Crystal	Space group	Case	Functional	Result
LiOH	-	neutral Li vacancy in a sheet, 24-atom supercell	WC	total magnetic moment per cell 1 μB; maximum atom-resolved spin moment 0.215 μB
PdPtFe6	P4/mmm	-	r²SCAN	N(E) within ~0.4 eV of EF 0.831 states/eV per atom; degree of spin polarisation around EF -71.33 %; maximum atom-resolved spin moment 3.027 μB